CF2O* → CF2* + O* on Rh(100); harmonic transition-state theory on r2SCAN+rVV10//rev-vdW-DF2 (remark: the same calculation in rev-vdW-DF2 missed its lab check on barriers); log10(k_1/s⁻¹), forward step, T = 200 °C: 2.7; log10(k_1/s⁻¹), forward step, T = 300 °C: 4.5; log10(k_1/s⁻¹), forward step, T = 400 °C: 5.8; log10 k_b (s⁻¹ per site, unit coverages) at 300 °C: 2.5; log10 of the reactive uptake coefficient per gas-surface collision at T = 300 °C: -3.2
Si0.5Ge0.5(100), with OH on each dimer's Si and H on its Ge, on alternate sides of the row, C atom (in C2H6Al; bonded to 3 H and Al; one of 2 alike) of reacted AlMe3 (split into C2H7AlO (with OH from the slab, with no bond to the surface) and CH3 (on Si)), coverage 0.82 per nm²; HSE06 ΔSCF on r2SCAN+rVV10 geometries (remark: its lab check passed, but had no case like this; one random arrangement of the alloy; other products may be lower); BE(C 1s) relative to E_vac of the surface prior to adsorption (single-line experimental calibration): 288.19 eV
m-HfO2, Sn(Hf)-N(O) complex, charge +2, spin 1/2, on the O site with 3 Hf at a mean 2.08 Å, about C1 symmetry, nucleus: Hf with 7 O at 2.03 to 2.25 Å, 3.08 Å from the atom with the most spin; PBEsol on HSE06 geometries (remark: the isotropic part lacks core polarization); A_iso(¹⁷⁷Hf): 28.2 MHz; ¹⁷⁷Hf dipolar HFC A_dip (A∥ = A_iso + 2A_dip): 3.16 MHz
tetragonal TiSrO3 (space group I4/mcm), point defect Cr(Ti), charge -1, spin 3/2, about C1 symmetry, nucleus: Ti with 6 O at 1.86 to 2.05 Å, 3.84 Å from the atom with the most spin, mean of 3 alike; HSE06 (remark: hardly checked against measurements for such a metal; some of the distortion may be the host's own; its structure isn't quite that of the measured centre); isotropic part of the ⁴⁷Ti hyperfine tensor: 0.92 MHz; axial component of the ⁴⁷Ti hyperfine tensor, (A∥ − a_iso)/2: -0.02 MHz
amorphous indium gallium zinc oxide with an atomic ratio of In:Ga:Zn = 3:2:1, O atom (bonded to 3 In and 1 Zn; 2.50 Å from the defect) at an O vacancy holding one H (charge +1; as H on metal; the missing O was bonded to 4 In; nearest metals In at 2.0 Å, In at 2.2 Å, In at 2.2 Å, In at 2.3 Å and Ga at 3.3 Å); HSE06 on r2SCAN geometries (remark: such values missed their lab check; a learned potential made the glass); ¹⁷O quadrupolar coupling constant C_Q: 4.26 MHz
zinc diffusion along the CSL heterointerface of Rh(111) and O-terminated low-quartz SiO2(0001), periodic interface cell with 13:4 surface cells, 13.9° between the lattices, SiO2 strain -1.5% × -1.5%; RPBE (remark: the same calculation in r2SCAN missed its lab check; an idealized interface); relative stability of substitutional Zn (energy above the lowest-energy Zn state there): 0.00 eV; excess energy of the Zn_Rh–V_Rh defect complex over the most favorable Zn state there: 0.28 eV; interstitial or interstitialcy Zn defect energy, with the most stable Zn state there as zero: 0.59 eV
gaseous RuH2(PF3)2, name: dihydridobis(trifluorophosphine)ruthenium; binary-encounter-Bethe (BEB) theory on Hartree-Fock orbitals with an ωB97M-V threshold (remark: not checked against measurements); 10 eV total electron ionisation (EI) cross-section: 0.105 Å²
Co (space group P63/mmc), vacancy-trapped carbon, ferromagnetic, C coordinated by 5 Co, including the vacancy formation energy, referenced to CH4 with H2 released; PBEsol on rescaled RPBE geometries (remark: not checked against measurements); dissolution energy neglecting zero-point vibrations: 3.74 eV; ZPE-corrected solution energy (ZPE from RPBE): 3.19 eV
tetragonal SnO, H(i)-Na(Sn) complex, charge 0, atom: O with 1 H at 0.99 Å, 2 Sn at 2.20 to 2.26 Å and 1 Na at 2.26 Å, 1.0 Å from the defect; PBEsol ΔSCF on r2SCAN geometries (remark: such values missed their lab check); E_B(O 1s) − E_B(O 1s, perfect crystal): 1.15 eV
In-Ga-O in the amorphous phase (In:Ga at. ratio 1:2), random O atom, without defects; r2SCAN with half a core hole (remark: such values missed their lab check; a learned potential made the glass); photon energy at which the O K-edge absorption cross-section rises to 0.25 Mb (mean of 64 sites, 1 eV broadening, calibrated on the experimental ZnO peak): 532.36 eV; O K-edge XANES onset energy (minimum across 64 sites, 0.25 Mb cross-section criterion, 1 eV broadening, energy scale aligned with the measured ZnO peak): 531.11 eV; max E_onset of the O K edge (64 sites, σ_abs = 0.25 Mb, broadening 1 eV, aligned to exp. ZnO peak): 533.64 eV; O K-edge onset std. dev. (1σ, 64 sites): 0.55 eV; mean O K-edge NEXAFS onset of the 12 sites having 3 Ga as bonded neighbours (threshold of 0.25 Mb, spectra broadened by 1 eV and calibrated to the experimental peak of ZnO): 533.12 eV; average O K-edge NEXAFS onset energy (16 sites each bonded to 2 In and 1 Ga, 0.25 Mb cross-section criterion, 1 eV broadening, aligned using the experimental ZnO peak): 531.87 eV
layered hexagonal (held flat) AlN with Zn on 16.7% of the cation sites and Si on 16.7% of the cation sites, clamped to the wurtzite phase's (0001) plane at 0% biaxial strain, one quasi-random Al32Zn8Si8N48 cell; r2SCAN+rVV10; effective coordination number (ECN) of N: 3.3; average bond length of N: 1.803 Å
wurtzite GaN (space group P63mc), V(Ga)-S(N) complex, charge +1, spin 3/2, about C3v symmetry, nucleus: Ga with 4 N at 1.93 to 1.94 Å, 1.93 Å from the atom with the most spin, mean of 6 alike; PBEsol on HSE06 geometries (remark: the ground state is unsure); C_Q(⁶⁹Ga): 8.58 MHz; Voronoi atomic spin population ρ: -0.002 electrons
intermediate in the aqueous cleavage of the P-O bond of PO(OH)2-OPO(OH)2 (a cluster model of phosphosilicate glass) by H3PO4, 3 further explicit waters, etchant at 1 mol/L, associative path; at this point: adduct; B3LYP-D4/C-PCM; P–O_LG distance (LG: leaving group): 1.771 Å
amorphous InGaZnO4 (cooled at 3 K/ps), In atom (bonded to 5 O; 3.74 Å from the defect) at an O vacancy holding one H (charge +1; as H on metal; the missing O was bonded to 1 In, 1 Ga and 1 Zn; nearest metals Zn at 1.8 Å, In at 2.0 Å, Ga at 2.5 Å, Ga at 3.3 Å and In at 3.7 Å); r²SCAN (remark: such values missed their lab check, which had only other elements; a learned potential made the glass); ¹¹⁵In NQCC (C_Q): 113 MHz; EFG asymmetry parameter η: 0.62
excess Ir atom dissolved in methylated organosilicate (SiCOH), one –CH3 per Si, q = +1, midgap Fermi level, mean over the most stable site in each supercell; DD-PBE0 on r2SCAN geometries (remark: not checked against measurements; the glass is a bond-switching model); solution energy (atomic Ir reference): -1.77 eV
V_O near the HfO2/Ge(001) interface, 0.4 Å inside the amorphous HfO2 layer from interface 1, the top (001) Ge face; r²SCAN (remark: one site in one model; one charge is only metastable; includes a wider rearrangement of the stack; the same calculation in HSE06 missed its lab check); thermodynamic transition level ε(0/-1) relative to the Ge valence band maximum: 0.72 eV; thermodynamic transition level ε(-1/-2) relative to the Ge valence band maximum: 0.29 eV
bare diamond(100), with symmetric dimers (2×1), N atom (in C8H23HfN4; bonded to 2 C and Hf; N-C 1.45 to 1.46 Å, N-Hf 2.07 Å; one of 2 alike) of reacted Hf(NMe2)4 (split into C8H23HfN4 (on C) and H (on C)), coverage 0.99 per nm²; r2SCAN ΔSCF on r2SCAN+rVV10 geometries (remark: its lab check passed, but had no case like this; other products may be lower); BE(N 1s) relative to E_vac of the surface prior to adsorption (single-line experimental calibration): 402.71 eV
bare Cu(100) surface, ordered monolayer of the alcohol C4H10O (R-OH → RO* + ½ H2, R = butyl), coverage 5.26 molecules nm⁻², 2 per surface cell; BEEF-vdW on rev-vdW-DF2 geometries (remark: not checked against measurements); monolayer formation energy per molecule from the uncoated substrate and the vapor (negative values favorable): -0.29 eV; substrate work function before coating: 4.74 eV
SiH2I2* → SiHI2* + H* on Br-precovered, Si-terminated NbSi2(10-12) (6.5 Br/nm²), in-plane cell area 1.53 nm²; RPBE//rev-vdW-DF2 (remark: not checked against measurements; the surface itself rearranges; the layer rearranges into a higher form than its reference, and a lower one may exist); reaction energy relative to isolated adsorbed species, without coadsorbate interactions: 1.11 eV
H interstitial in amorphous Ga-Zn-O (Ga:Zn = 1:5), 150-atom supercell, sample 2; DD-PBE0 (remark: a learned potential made the glass; not checked against measurements); (+1/-1) CTL below the CBM (minimum-energy site for each charge, hydridic H only at -1): -0.08 eV; +1/-1 transition level depth below the conduction band edge, from the global-minimum site of each charge state: -0.08 eV
CCHCC on Al/Cu-terminated θ-CuAl2(101); rev-vdW-DF2; nearest surface Al distance from adsorbate C: 1.98 Å; nearest surface Cu distance from adsorbate C: 2.03 Å; longest C-C bond length in the adsorbate: 1.44 Å; C-H bond length of the adsorbed species: 1.10 Å
clean Mo(110) surface, band of the C-H stretch of CH3 bonded to Mo and Si (the lower in wavenumber of 2 such; 2 modes per cell) at the reacting site after the step SiMe3(NMe2) → SiMe3* + NMe2*, in-plane cell area of 1.1 nm²; rev-vdW-DF2 (remark: such values missed their lab check in r2SCAN+rVV10; the product may have lower forms); intensity-weighted band center in the harmonic approximation: 2529 1/cm
the reaction ZrI4* + SiI3* → ZrI3* + SiI4* on Si-terminated ZrSi2(021) (axes c < a < b); rev-vdW-DF2 (remark: this method missed its lab check; a lower path, on which other bonds change too, may exist; the barrier may be far too high, as the top wasn't joined to the reactant; no saddle, as the path falls straight to the products; further bonds break past the saddle); top of the proposed energy profile, referenced to the individually adsorbed reactants: 0.46 eV
an extra La atom in amorphous SrTiO3, charge +3, mean over cells; r²SCAN (remark: not checked against measurements; a learned potential made the glass; a lower path may be missing); E_m (10 Å, from lowest-energy site): 4.50 eV
SiO2 on Si(001), O atom (bonded to 2 Si at 1.61 to 1.62 Å with an angle of 136°; 3.6 Å from the defect's centre; 0.3 Å into the Si from the interface) at B on Si's site with added H (charge 0; 3.5 Å into the Si from the interface) in a stack; PBEsol ΔSCF on HSE06 geometries (remark: atoms' shifts narrowly missed their lab check; one small model of the interface); O 1s core-level shift relative to the same atom in the defect-free structure: 0.08 eV; O 1s binding-energy shift excluding final-state screening, vs. the same atom with no defect: 0.07 eV; ΔE_B^final(O 1s), screening term only, vs. the same atom without the defect: 0.01 eV
monoclinic-phase HfO2(010) between two Pt(111) electrodes, O atom (bonded to 3 Hf at 2.02 to 2.22 Å; 2.6 Å from the defect's centre; 3.7 Å into the monoclinic HfO2(010) from the electrode's outer plane) at interstitial O (1.9 Å into the monoclinic HfO2(010) from the electrode's outer plane) in a stack; LAK ΔSCF on r2SCAN geometries (remark: atoms' shifts narrowly missed their lab check; one small model of the interface; the shift's zero is unsure by a few tenths of an eV); BE(O 1s) − mean BE(O 1s in defect-free monoclinic HfO2(010), 3–5.5 Å from the metal): -0.56 eV
4H-SiC, C(i)-Mg(Si) complex, 4H polytype, charge -1, spin 1/2, on the quasi-cubic site of Si, about Cs symmetry, nucleus: Si with 4 C at 1.82 to 1.91 Å, 3.28 Å from the atom with the most spin, mean of 2 alike; PBEsol on HSE06 geometries (remark: rough, as it's sensitive to the k-mesh; the isotropic part lacks core polarization); ²⁹Si isotropic hyperfine coupling constant: -13.6 MHz; b(²⁹Si) (A∥ = a + 2b): -0.20 MHz
initially bare NbN(100) with 2.6 N per nm² removed and 3 Cl put in place of each, reaction N(surface) + 3/2 Cl2(g) → 3 Cl(surface) + 1/2 N2(g), surface area of 0.78 nm² per cell; RPBE//r2SCAN+rVV10 (remark: not checked against measurements); average reaction energy from zero to this coverage: -4.13 eV
slab of Pca2_1 Hf0.5Zr0.5O2(111) in contact on both sides with the (111) surface of short-circuited rhodium electrodes, 6 cation planes thick, ordered alloy, fcc Rh strained to fit the film, abrupt single-domain model, polarization counted from cubic fluorite, with 1/2 O removed and 1/2 N added for each outermost cation at its top interface; LDA on r2SCAN+rVV10 geometries (remark: not checked against measurements; such voltages were far off in lab checks, mostly with the wrong sign); built-in bias V_bi (TE minus BE electron barrier, D = 0): -0.25 V
BN (space group F-43m), interstitial B, net spin 1 μB at charge +2 and 0 μB at charge +1; HSE06 (remark: one charge is never the lowest (negative U); one vibration describes it poorly; such barriers missed their lab check, and real ones can be far lower); classical barrier for hole capture at charge state +1 (configuration-coordinate diagram): 0.00 eV
bare zinc-blende ZnS(110), etch step *ZnBr + HBr(g) → *ZnBr-Br + H (on 1 S), where Br is shared with Zn (HBr splitting its H-Br bond; once the site has reacted with 1 HBr), 1.22 nm² cell; r2SCAN+rVV10 (remark: not checked against measurements; a higher saddle may lie on the way; the saddle covers only a later part of the step); reaction barrier with respect to the path's starting point: 0.47 eV; transition state energy with respect to the separated reactants: -0.48 eV
silanol-terminated SiO2(101) in the α-cristobalite structure, α_OH = 4.9 OH/nm² (single silanols only), reaction O-WCl4* + BEt3 → O-WEtCl3* + BEt2Cl (ligand swap with a co-reactant; following O-H* + WCl5 → O-WCl4* + HCl; the grafted W is bonded to one O and one OH of the surface), A = 1.63 nm² per surface cell; rev-vdW-DF2//r2SCAN+rVV10 (remark: not checked against measurements; the reference surface relaxed to a lower form); binding energy before reaction (negative if bound): -0.54 eV; ΔE_rxn from the separated reactants to the separated products: 0.12 eV; best-site reaction energy including product desorption, from separated reactants to separated products (best of the sites found): 0.03 eV; reaction energy from separated reactants to adsorbed products, before desorption: -0.06 eV; ΔE_des of the gaseous product: 0.19 eV